Calculated properties

When tetragonal Mg₃Sc₂Ru [P4/mmm] is calculated with r²SCAN, the mean density of states in a window of roughly ±0.4 eV centred on E_F is 0.419 states/eV per atom.
We ran GGA-PBEsol on a (101̄0) slab of Ca₃IrAl₃Si₂ (with a thickness of about 12 Å, orientation given in the ordered crystal's own axes) and found that its mean density of states in a window of roughly ±0.2 eV centred on E_F is 0.613 states/eV per atom.
When a (001) slab of CeSbTe (thickness of about 9 Å, with substitution of the outermost Te by S) is calculated with PBEsol+SOC, the magnetization M is 0.21 Bohr magnetons per atom.
When the (110) cubic HfPtNiIn surface [F4̄3m] (6.8 Å slab) is calculated with GGA-PBEsol, the E_vac − E_F is 4.27 eV.
When a Zn-on-Tl substitution (Zn_Tl) in rhombohedral BaTl₂S₂ [R3̄m] (1/14 substitution) is calculated with r²SCAN, the total magnetic moment per cell is 1 μ_B and the maximum atom-resolved spin moment is 0.102 μ_B.
When the (110) surface of TiTa2 [I4/mmm] (9.3 Å film) is calculated with HSE, the mean density of states in a window of roughly ±0.2 eV centred on E_F is 1.019 states/eV per atom.
We ran vdW-DF3-opt2 on orthorhombic AgAuSn₈ [C222] and found that its theoretical energy band gap is 0.00 eV.
When tetragonal PdNiGe [P4/nmm] is calculated with r²SCAN, the mean density of states in a window of roughly ±0.4 eV centred on E_F is 0.207 states/eV per atom.